DFT results

Hg2ZnO3 (space group Cmc2_1, No. 36) by DFT-r2SCAN -> heat of formation -0.7 eV/atom
AlWO4 (space group P2_1/c, No. 14) by r2SCAN+U -> shear modulus G 152 GPa, Young's modulus E 383 GPa
OsAlSb (space group Cmce, No. 64) by r2SCAN+rVV10 -> incompressibility 132 GPa
GaB3As4 (space group I-42m, No. 121) by r2SCAN+rVV10 -> heat of formation -0.1 eV/atom
Cu2O (space group Pn-3m), (111) surface, on: cation by DFT-r2SCAN -> energy of adsorption of CO at a metal or metalloid ion site -1.60 eV, energy of adsorption of H2O at a metal or metalloid ion site -1.02 eV, E_ads(CO) − E_ads(H2O) on a metal or metalloid ion -0.58 eV
Zr2Fe3Ni (space group P1, No. 1) by DFT-r2SCAN -> density 7.72 g/cc, ΔE vs. competing phases 38 meV per atom, energy of cohesion 5.23 eV/atom, density of states at the Fermi level 0.73 per eV per atom
CuGaGe2N4 (space group I-4, No. 82) by DD-RSH-CAM with spin-orbit coupling -> computed E_gap 2.2 eV
SrBeF4 (space group I4_1/a, No. 88) by DFT-r2SCAN -> heat of formation -3.9 eV/atom